With GGA-PBEsol, we obtain for the band of the O-H stretch of hydrogen-bonded OH bonded to Si (the higher in wavenumber of 2 such; one mode per cell) at the reacting site after the step Ge-O-H* + HfCl4 → Ge-O-HfCl3* + HCl (earlier: GeCl4 binds at O-H and loses Cl as HCl, then H2O replaces the grafted group's Cl with OH, releasing HCl (three times)) on Q³ α-cristobalite SiO2(101) surface (4.9 SiOH nm⁻²) (1.6 nm² surface cell) (remark: not checked against measurements; the product may have lower forms) a surface-normal component of the infrared intensity per cell of 440 km/mol.